Computed values

When ordered Ti₀.₅Hf₀.₅C (space group I4₁/amd) (on the lattice of TiTaC2) is calculated with r2SCAN meta-GGA, the density of states within about 0.2 eV of the Fermi level is 0.122 states/eV per atom.